Crystal, Symmetry, System, Functional, Result
YbBeGe, "P4/nmm, tetragonal", -, r2SCAN, magnetic moment 0.00 μB per atom
RbKCoO3, "Cmcm, orthorhombic", -, r²SCAN+U, largest atomic moment 2.16 μB; magnetisation 0.00 T; lead of parallel spins over the best other order -35 meV per magnetic atom
Cs2AuInBr6, "I4/mmm, tetragonal", -, r²SCAN+rVV10, magnetic moment 0.00 μB per atom
BaBePH, "P3m1, trigonal", -, PBE, formation energy -0.69 eV per atom
Sc2ZnGe, "Amm2, orthorhombic", -, r2SCAN, density 4.88 g/cm³; cohesive energy 4.02 eV/atom; states at Fermi level 0.603 per eV per atom
lithium cyanate (LiOCN), "Cm, monoclinic", -, r²SCAN+rVV10, formation energy -1.10 eV per atom
Li2CuN, P6/mmm, -, HSE06, computed band gap 0.56 eV
HfIr2Si2, P-3m1, -, r2SCAN, volume 17.0 Å³ per atom
Tm2PdPt5B2, P4mm, -, PBE, formation energy -0.89 eV per atom
TaReGe, "Ima2, orthorhombic", compare: mixture, RPBE against the same mixture, energy in RPBE above the mixture of its competing phases 129 meV per atom
Cs2NiPdF6, "P4/mmm, tetragonal", transition: Néel, "r²SCAN+U fit to orders, mean field", mean-field Néel temperature by the fit to orders 899 K
Ca3PbSe4, "P4/mmm, tetragonal", -, HSE06, computed least direct gap 1.50 eV